First-principles data

WMoS2Se2 [P-6m2] (+1.5% biaxial strain in the (0001) plane) was studied in GFN1-xTB (tight binding) (remark: doubtful: it relaxed to a cell whose proportions differ from the given one's by over 8%), where its volume equals 18.7 Å³ per atom.

Within GGA-PBE, HgZn₃Te₄ [P3m1, no. 156] is found to have a lowest optical phonon at the zone centre (negative if imaginary) of 21.35 cm⁻¹.